First-principles data

* α-NaSbS2: r2SCAN r2SCAN electronic dielectric constant 6.87
* CaSnSe2 (space group R-3m): r2SCAN r2SCAN electronic dielectric constant 8.76
* NaInI2 (space group R-3m): r2SCAN r2SCAN electronic dielectric constant 4.60
* Cd2Ge3O8 (space group C2/m): r2SCAN r2SCAN electronic dielectric constant 3.85
* CaLa2Se4 (space group I-42d): r2SCAN r2SCAN electronic dielectric constant 7.66
* RbTlBi2S4 (space group P2/m): r2SCAN r2SCAN electronic dielectric constant 9.34
* pyrochlore Lu2Ge2O7: r2SCAN r2SCAN electronic dielectric constant 4.10
* cubic perovskite SrGeO3: r2SCAN r2SCAN electronic dielectric constant 4.28
* BaSrTi2O6 (space group Cm): r2SCAN r2SCAN electronic dielectric constant 5.51; vs measured: Ba0.5Sr0.5TiO3 (alloy, Pm-3m): electronic permittivity 5.43 (298 K, square of refractive index, film deposited at 25% OMR, refractive index squared)
* t-ZrO2: r2SCAN r2SCAN electronic dielectric constant 5.09; vs measured: electronic permittivity 4.9 (tetragonal, average over directions)
* rhombohedral KNbO3 (space group R3m): r2SCAN r2SCAN electronic dielectric constant 4.87; vs measured: KNbO3 (Amm2): electronic permittivity 4.69
* CaCuScS3 (space group Cmcm): r2SCAN r2SCAN electronic dielectric constant 7.20
* cubic LaOF (space group F-43m): r2SCAN r2SCAN electronic dielectric constant 3.54
* RbNaZnTe2 (space group C2/m): r2SCAN r2SCAN electronic dielectric constant 4.28
* BiSBr (space group Pnma): r2SCAN r2SCAN electronic dielectric constant 7.96